Computed values

* SiOCH, modeled as methylated amorphous SiO₂ with 2.8 Si-CH₃ and 1.4 OH per nm², reaction Hthd → thd* + H* (by O-H scission, opening one of the surface's Si-O bonds; Hthd = 2,2,6,6-tetramethyl-3,5-heptanedione (enol)), surface cell area 1.45 nm²: HSE06-D3(BJ)//r²SCAN+rVV10 (remark: r2SCAN+rVV10 missed its lab check on barriers; one patch of a glass that a learned potential made; the slab may have a lower form) energy barrier with respect to the adsorbed state 1.68 eV, E_TS relative to the separated reactants 0.52 eV
* β-Si₃N₄(0001) surface with 6.0 F atoms and 6.0 NH groups per nm², etch step (*N)2SiF2 + HF(g) → (*N)SiF3 + *NH (HF breaking the Si-N back bond; once the site has reacted with 1 HF; the site also has a dative bond to *NH2), cell area 1.50 nm²: HSE06-D3(BJ)//r²SCAN+rVV10 (remark: r2SCAN+rVV10 missed its lab check on barriers; a lower adsorbed state, with the proton already passed, may exist) reaction barrier measured from the adsorbed initial state 1.07 eV
* H-covered GaN(0001), strained by +3.0% in its plane, reaction H* + H* → H2(g) (recombinative desorption) at two neighbouring top atoms (Ga-H and Ga-H), fractional H surface coverage 0.75, slab supercell with 1.11 nm² surface area per side: RPBE//r²SCAN+rVV10 (remark: r2SCAN+rVV10 missed its lab check on barriers) E_act 2.23 eV, activation energy of the reverse reaction starting from the adsorbed products 0.26 eV
* Cl-terminated Si(100)-(2×1), one Cl per dimer atom, etch step (*Ge)(*Si)SiCl2 + HCl(g) → (*Si)SiCl3 + *GeH (HCl breaking the Si-Ge back bond; once the site has reacted with 1 Cl2; Ge in place of one of the site's Si neighbours), 1.18 nm² supercell: HSE06-D3(BJ)//r²SCAN+rVV10 with a ωB97M-V cluster correction (remark: r2SCAN+rVV10 missed its lab check on barriers; includes the strain of a crowded layer) reaction barrier with respect to the adsorbed reactant 1.68 eV, transition state energy with respect to the separated reactants 1.55 eV, transition-state energy relative to the final state, E_TS − E_FS 2.54 eV, overall barrier (largest rise from any state to a later one) 1.68 eV
* bare Ru(0001), reaction FC6H4NH2 → C6H5FN* + H* (by N-H scission), 1.01 nm² cell: rev-vdW-DF2//r²SCAN+rVV10 (remark: r2SCAN+rVV10 missed its lab check on barriers) energy barrier with respect to the adsorbed state 0.96 eV, E_TS relative to the separated reactants -1.93 eV
* amorphous Al2O3 with 7.2 OH per nm², reaction OH* + Hacac → acac* + H2O (Hacac = acetylacetone (enol)), 1.11 nm² cell: HSE06-D3(BJ)//r²SCAN+rVV10 (remark: r2SCAN+rVV10 missed its lab check on barriers; one patch of a glass that a learned potential made; the slab has a lower form) energy barrier with respect to the adsorbed state 0.63 eV, E_TS relative to the separated reactants -0.76 eV
* clean Ge(001)-2×1, reaction Ge2H6(g) → Ge2H5* + H* (dissociative adsorption) at neighbouring atoms of two dimers in one row (bare Ge and bare Ge), 2.56 nm² cell: HSE06-D3(BJ)//r²SCAN+rVV10 (remark: r2SCAN+rVV10 missed its lab check on barriers) activation energy with respect to the adsorbed reactant 0.63 eV, E_TS relative to separated reactants -0.16 eV, reverse barrier height E_b,rev 1.63 eV, overall energy barrier (largest rise from any state to a later one) 0.63 eV
* clean cobalt (0001) surface, reaction MoO2Br2 → MoOBr2* + O*, surface cell area 0.84 nm²: RPBE//r²SCAN+rVV10 (remark: r2SCAN+rVV10 missed its lab check on barriers; from a constrained structure, not a true saddle; the adsorbed molecule has a nearly broken bond) energy barrier with respect to the adsorbed state 0.73 eV
* hydroxylated (001) surface of anatase TiO₂ with 4.7 terminal OH per nm², etch step *Ti + *OH + HF(g) + H2O(g) → *Ti-F + H2O(g) + H2O(g) (HF turning OH into H2O, with H2O as the proton's relay), 1.28 nm² supercell: RPBE//r²SCAN+rVV10 (remark: not checked against measurements) reaction barrier with respect to the adsorbed reactant 0.89 eV, transition state energy with respect to the separated reactants 0.05 eV
* a-Si₂N₂O surface with 1.7 NH₂ nm⁻², 3.4 OH nm⁻² and 3.4 NH nm⁻², reaction O-H* + PH3 → O-PH2* + H2, surface cell area 1.18 nm²: ωB97M-V//r²SCAN+rVV10 (remark: r2SCAN+rVV10 missed its lab check on barriers; its edge-sharing tetrahedra may be unusually reactive; one patch of a glass that a learned potential made; the slab has a lower form) energy barrier with respect to the adsorbed state 2.87 eV, E_TS relative to the separated reactants 2.50 eV
* amorphous InGaZnO4, reaction In-O + H2O → In-OH + H-O of one molecule with one In-O bond, at one 2.09 Å bond picked as typical, with the attacked In bonded to 5 O, and the leaving O to 1 Ga, 1 Zn and 1 In at angles of 102° and 137° to the bond: rev-vdW-DF2 on r²SCAN+rVV10 geometries (remark: barely checked against measurements; a learned potential made the glass; other bonds change too; probably about 0.2 eV too low, to judge by coupled cluster on molecules; the search is unsure in glasses with a metal; includes the molecule's move from another atom, where it may react more easily; the attacked bond doesn't fully break) ΔE‡ relative to the molecule's lowest minimum beside the bond 1.45 eV
* fluorinated wurtzite ZnO(0001), with 5.6 bridging F per nm², etch step *ZnF + HF(g) → *ZnF-F + H (on 1 O) (HF splitting its H-F bond), initial O–Zn bond lengths of 1.93, 1.93, 1.93 and 1.98 Å for one O at the site, 1.08 nm² cell: HSE06-D3(BJ)//r²SCAN+rVV10 (remark: not checked against measurements; a barrierless path may exist; the polar slab has an unscreened field) reaction barrier measured from the adsorbed initial state 1.34 eV, TS energy relative to isolated reactants 0.39 eV, back-reaction barrier 0.51 eV
* clean (100) surface of Si₀.₅Ge₀.₅ with p(2×2) ordering of buckled dimers, reaction GeCl4 → GeCl3* + Cl*, surface cell area 1.22 nm²: r²SCAN+rVV10 (remark: this method missed its lab check on barriers; a lower path may exist; one random arrangement of the alloy) energy barrier with respect to the adsorbed state 0.16 eV, E_TS relative to the separated reactants -0.32 eV
* clean TiN (100) facet, reaction Hhfac → hfac* + H* (by O-H scission, with the H going to the surface's N; Hhfac = hexafluoroacetylacetone (enol)), surface cell area 1.16 nm²: RPBE//r²SCAN+rVV10 (remark: r2SCAN+rVV10 missed its lab check on barriers) energy barrier with respect to the adsorbed state 1.20 eV, E_TS relative to the separated reactants 0.23 eV
* InN(0001) with H background coverage around the reaction site, reaction Al(CH3)3(g) + NH2* → NH(Al(CH3)2)* + CH4(g) (exchange with a surface group; the two bonds swap partners) at a surface In atom, 0.75 ML H coverage, H on an adjacent In, 1.30 nm² surface cell: rev-vdW-DF2//r²SCAN+rVV10 (remark: not checked against measurements; other bonds change too; the surface rearranged as it relaxed) ΔE‡ (from the start of the path) 1.69 eV, E_TS relative to separated reactants -0.04 eV, activation energy of the reverse reaction starting from the adsorbed products 1.16 eV
* clean copper (111) surface, reaction C2H3O2* → C2H3O* + O* at a full inhibitor layer of acetic acid (bound by AcOH → C2H3O2* + ½ H2; 6.7 per nm²), surface cell area 1.48 nm²: r²SCAN+rVV10 (remark: this method missed its lab check on layers' densities and losses) ΔE‡ 2.34 eV
* otherwise H-covered Si(001)-2×1, with one Sn atom just under the site, reaction SiH2Cl2(g) → SiH2Cl* + Cl* (dissociative adsorption) at the two atoms of one dimer (bare Si and bare Si), 2.36 nm² cell: r²SCAN+rVV10 (remark: this method missed its lab check on barriers) activation energy with respect to the adsorbed reactant 0.06 eV, E_TS relative to separated reactants -0.34 eV, reverse barrier height E_b,rev 2.02 eV, overall energy barrier (largest rise from any state to a later one) 0.06 eV
* hydroxylated monoclinic ZrO₂(1̄11) with 4.5 bridging OH nm⁻², reaction O-H* + HfCp(OMe)3 → O-Hf(OMe)3* + CpH (HfCp(OMe)3 = (cyclopentadienyl)trimethoxohafnium), surface cell area 1.33 nm²: ωB97M-V//r²SCAN+rVV10 (remark: r2SCAN+rVV10 missed its lab check on barriers; includes a rearrangement of the surface) energy barrier with respect to the adsorbed state 1.13 eV
* amorphous HfO₂ with 6.7 OH/nm², reaction O-H* + Hf(NEtMe)4 → O-Hf(NEtMe)3* + HNEtMe (Hf(NEtMe)4 = tetrakis(ethylmethylamido)hafnium) at a full inhibitor layer of (dimethylamino)trimethylsilane (bound by SiMe3(NMe2) + H* → SiC3H9* + C2H7N; 2.5 per nm²), less one molecule per cell,, surface cell area 1.19 nm²: rev-vdW-DF2//r²SCAN+rVV10 (remark: not checked against measurements; crowded by its periodic images; one patch of a glass that a learned potential made; the top may be a constrained point on the way into the layer) energy barrier with respect to the adsorbed state 0.90 eV